BaSn5Te6 (C2/m), (010) surface, 13.6 Å film
functional: r2SCAN meta-GGA
calculated band gap: 0.65 eV

BiIn$_2$LaTe$_4$ (P2/m), cadmium substituting for bismuth (Cd$_{\mathrm{Bi}}$), substituted fraction x = 1/4
functional: DFT (PBEsol)
calculated gap between filled and empty levels: 0.000 eV

Sb$_2$AsS$_2$ (C2/m), niobium substituting for antimony (Nb$_{\mathrm{Sb}}$) (3-fold site), substituted fraction x = 1/12
functional: r2SCAN+D3(BJ)
calculated gap between filled and empty levels: 0.027 eV

In$_4$IrLa (Pmma), neutral missing lanthanum atom (V$_{\mathrm{La}}$), 24-atom host supercell, chemical potentials taken from the elemental phases
functional: MACE-MPA-0 (machine-learned potential)
formation energy: 2.54 eV

CuRbO$_2$(100) (C2/c), thickness t = 12.7 Å
functional: HSE06 hybrid DFT
electron affinity: 3.22 eV

Ge$_5$Si (P31m), aluminum substituting for silicon (Al$_{\mathrm{Si}}$), substituted fraction x = 1/6
functional: PET-MAD-S 1.6 (machine-learned potential)
substitution energy: 0.12 eV

Nb$_5$Se$_2$ (I4/mmm)
functional: HSE06+D3(BJ)
density of states within about 0.4 eV of the Fermi level: 0.466 states/eV per atom

InAgMg$_2$S$_4$ (I-42m), bismuth substituting for sulfur (Bi$_{\mathrm{S}}$), 5% Bi substitution
functional: HISS
calculated widest gap near the Fermi level: 1.443 eV
calculated gap between filled and empty levels: 1.443 eV
net spin moment of the cell: 1 μB
largest spin moment on one atom: 0.327 μB